First-principles data

the reaction CHCCHCHO* → CHCHCCH* + O* on Rh(100)
functional: r2SCAN+rVV10//rev-vdW-DF2
remark: not checked against measurements
reaction energy with each species adsorbed separately: -0.13 eV